Formula & System & Functional & Remark & Result \\
\hline
cubic ZrB$_{12}$(110) on a rhombohedral Ga$_{7}$Te$_{10}$(01$\bar{1}$2) substrate & - & r2SCAN+rVV10 with HSE06 band edges & this method failed a lab check: a barrier's change between two metals on one substrate & electron barrier height 0.74 eV; hole barrier height 0.74 eV \\
Ag(111) in contact with ZrO2-ended BaZrO$_{3}$(001) & - & r2SCAN+rVV10 with HSE06 band edges & - & electron barrier height 1.80 eV \\
AuGa2 on AlGaSb2(110) & - & r2SCAN with HSE06 band edges & this method failed a lab check: a barrier's change between two contacts on one III–V crystal; this method failed a lab check: a barrier's change between two nitrides or other such compounds on Si or Ge & electron barrier height 0.40 eV; hole barrier height 0.45 eV \\
fcc Th(111) on a trigonal HfS$_{2}$(0001) substrate & - & r2SCAN+rVV10 with HSE06 band edges & this method failed a lab check: a barrier's change between two metals on one substrate & electron barrier height 0.26 eV; hole barrier height 1.58 eV \\
Ir(001) on CaF2(111) (fluorite structure) & - & r2SCAN+rVV10 with HSE06 band edges & - & electron barrier height 4.76 eV \\
Ni$_{4}$B$_{3}$ in contact with 3C-SiC(001) & - & r2SCAN with HSE06 band edges & this method failed its lab check & electron barrier height 0.50 eV; hole barrier height 1.73 eV \\
hexagonal YB$_{2}$(11$\bar{2}$0) on a monoclinic Cu$_{2}$SiSe$_{3}$(010) substrate & - & r2SCAN+rVV10 with HSE06 band edges & this method failed a lab check: a barrier's change between two metals on one substrate & electron barrier height 0.33 eV; hole barrier height 1.09 eV \\
TaPd2 on 3C-SiC(110) & - & r2SCAN with HSE06 band edges & this method failed its lab check & electron barrier height 0.50 eV; hole barrier height 1.72 eV \\
VB$_{2}$ in contact with GaN(10$\bar{1}$0) & - & r2SCAN with HSE06 band edges & this method failed its lab check & electron barrier height 0.43 eV; hole barrier height 2.72 eV \\
Sb in contact with AlSb(110) & - & r2SCAN with HSE06 band edges & this method failed a lab check: a barrier's change between two contacts on one III–V crystal; this method failed a lab check: a barrier's change between two nitrides or other such compounds on Si or Ge & electron barrier height 0.91 eV; hole barrier height 0.66 eV \\
Re(0001) in contact with Y$_{2}$SiO$_{5}$($\bar{1}$11) & - & r2SCAN+rVV10 with HSE06 band edges & - & electron barrier height 3.00 eV \\
VN in contact with AlGaAs$_{2}$(001) & - & r2SCAN with HSE06 band edges & this method failed a lab check: a barrier's change between two contacts on one III–V crystal; this method failed a lab check: a barrier's change between two nitrides or other such compounds on Si or Ge & electron barrier height 1.23 eV; hole barrier height 0.51 eV \\
Ir(111) in contact with CaTiO$_{3}$(100) & - & r2SCAN+rVV10 with HSE06 band edges & - & electron barrier height 0.57 eV \\
ScRu in contact with Ga$_{2}$AsSb(001) & - & r2SCAN with HSE06 band edges & this method failed its lab check & electron barrier height -0.09 eV; hole barrier height 0.50 eV \\
TiZn$_{2}$ in contact with ZnO(0001) & - & r2SCAN with HSE06 band edges & this method failed its lab check & electron barrier height -0.98 eV; hole barrier height 3.48 eV \\
hexagonal TaB$_{2}$(10$\bar{1}$1) on an orthorhombic NdRhO$_{3}$(100) substrate & - & r2SCAN+rVV10 with HSE06 band edges & this method failed a lab check: a barrier's change between two metals on one substrate; 4f levels left out & electron barrier height 1.03 eV; hole barrier height 1.24 eV \\
Sb(0001) in contact with BeAl$_{2}$O$_{4}$(100) & - & r2SCAN+rVV10 with HSE06 band edges & - & electron barrier height 5.64 eV \\
Ru2P on Si(001) & - & r2SCAN with HSE06 band edges & this method failed its lab check & electron barrier height 0.53 eV; hole barrier height 0.59 eV \\
amorphous B$_{0.8}$Si$_{0.2}$O$_{1.6}$ gate dielectric on 4H-SiC & - & r2SCAN with hybrid band edges & a learned potential made the glass; this method failed a lab check: barrier for electrons & conduction band offset (CBO, barrier for electrons) 3.754 eV \\
Zr in place of Ti at the interface of Ti5Si3(10-11) on Si(001) & 1.69×10¹⁴ per cm² & r2SCAN meta-GGA & an idealized interface; this method failed its lab check & Φ$_{Bn}$ 0.05 eV; Φ$_{Bp}$ 0.73 eV \\
K in contact with 6H-SiC(000$\bar{1}$) & - & r2SCAN with HSE06 band edges & this method failed its lab check & electron barrier height 2.93 eV; hole barrier height -0.02 eV \\
YIr in contact with ZnO(0001) & - & r2SCAN with HSE06 band edges & this method failed its lab check & electron barrier height -0.08 eV; hole barrier height 2.58 eV \\
Ga in place of Si at the interface of NiSi(212) on Si(001) & 1.69×10¹⁴ per cm² & HSE06 hybrid DFT & this method puts another site lower; an idealized interface; the same calculation in r2SCAN failed its lab check & Φ$_{Bn}$ 0.76 eV; Φ$_{Bp}$ 0.39 eV \\
Pt$_{2}$Si in contact with Si(111), with In segregated at the interface & - & r2SCAN with HSE06 band edges & this method failed its lab check & electron barrier height 0.66 eV; hole barrier height 0.46 eV \\